DFT results

rhombohedral Sc<sub>5</sub>N<sub>4</sub>P (R-3m) by DFT (PBE) -> unit cell dimension a 3.243 Å, c 41.80 Å, ρ<sub>calc</sub> 4.081 g/cm^3, mean nearest-neighbour distance 2.273 Å, shortest P nearest-neighbour distance 2.647 Å, maximum first-shell P–neighbour separation r<sub>max</sub> 2.647 Å
rhombohedral GeSi<sub>2</sub>C<sub>2</sub> (R3m) by rev-vdW-DF2 -> unit cell dimension a 2.911 Å, c 53.25 Å, ρ<sub>calc</sub> 3.897 g/cm^3, mean nearest-neighbour distance 1.912 Å
WMoO6 (Imma), at 4.5 GPa by r2SCAN meta-GGA -> unit cell dimension a 7.447 Å, unit-cell parameter b 7.448 Å, c 7.881 Å, ρ<sub>calc</sub> 5.710 g/cm^3, mean nearest-neighbour distance 1.807 Å
orthorhombic InAgSTe (I2<sub>1</sub>2<sub>1</sub>2<sub>1</sub>), under uniaxial strain of -2.25% in the [010] direction by DFT (PBEsol) -> unit cell dimension a 6.081 Å, unit-cell parameter b 6.053 Å, c 12.16 Å, ρ<sub>calc</sub> 5.676 g/cm^3, mean nearest-neighbour distance 2.575 Å, shortest Ag nearest-neighbour distance 2.510 Å
Mg3ZnCd2S3Se3 (Cm), +1.5% uniaxial strain along [010] by r2SCAN meta-GGA -> unit cell dimension a 7.078 Å, unit-cell parameter b 12.55 Å, c 7.057 Å, ρ<sub>calc</sub> 3.895 g/cm^3, mean nearest-neighbour distance 2.461 Å, shortest S nearest-neighbour distance 2.373 Å
hexagonal NbVSe<sub>4</sub> (P-6m2), (0001) plane strained biaxially by +0.8% by PBE+D3(BJ) -> unit cell dimension a 3.390 Å, c 12.34 Å, ρ<sub>calc</sub> 6.214 g/cm^3, mean nearest-neighbour distance 2.547 Å, shortest Nb nearest-neighbour distance 2.586 Å, maximum first-shell Nb–neighbour separation r<sub>max</sub> 2.586 Å
KInTe2 (I4/mcm), +3% biaxial strain in the (110) plane by DFT (PBE) -> unit cell dimension a 8.891 Å, c 7.672 Å, ρ<sub>calc</sub> 4.486 g/cm^3, mean nearest-neighbour distance 3.099 Å, shortest K nearest-neighbour distance 3.774 Å, maximum first-shell K–neighbour separation r<sub>max</sub> 3.858 Å [experimental value: unstrained KInTe2 (I4/mcm): a = 8.52, c = 7.39 Å]
rhombohedral InBN<sub>2</sub> (R3m), at 4 GPa by DFT (PBE) -> unit cell dimension a 3.059 Å, c 15.56 Å, ρ<sub>calc</sub> 6.070 g/cm^3, mean nearest-neighbour distance 1.703 Å, shortest In nearest-neighbour distance 2.074 Å, maximum first-shell In–neighbour separation r<sub>max</sub> 2.125 Å
AgAu2 (Immm), -3% biaxial strain in the (001) plane by DFT (PBEsol) -> unit cell dimension a 2.768 Å, unit-cell parameter b 3.974 Å, c 9.035 Å, ρ<sub>calc</sub> 16.77 g/cm^3, mean nearest-neighbour distance 2.768 Å, shortest Au nearest-neighbour distance 2.768 Å
Ag7CuNi4Sn4 (Pm), -2% biaxial strain in the (010) plane by DFT (PBE) -> unit cell dimension a 5.694 Å, unit-cell parameter b 4.541 Å, c 10.40 Å, ρ<sub>calc</sub> 9.565 g/cm^3, mean nearest-neighbour distance 2.678 Å, shortest Ag nearest-neighbour distance 2.657 Å
tetragonal Mn<sub>2</sub>Ni<sub>3</sub>Pd<sub>3</sub>N<sub>2</sub> (P4mm), under uniaxial strain of -0.8% in the [001] direction by DFT (PBE) -> unit cell dimension a 4.015 Å, c 7.848 Å, ρ<sub>calc</sub> 8.312 g/cm^3, mean nearest-neighbour distance 2.099 Å, shortest N nearest-neighbour distance 1.821 Å, maximum first-shell N–neighbour separation r<sub>max</sub> 2.115 Å
tetragonal ZrHfN<sub>2</sub> (P4/mmm), (001) plane strained biaxially by +1% by DFT (PBEsol) -> unit cell dimension a 3.232 Å, c 4.516 Å, ρ<sub>calc</sub> 10.48 g/cm^3, mean nearest-neighbour distance 2.258 Å, shortest N nearest-neighbour distance 2.258 Å, maximum first-shell N–neighbour separation r<sub>max</sub> 2.285 Å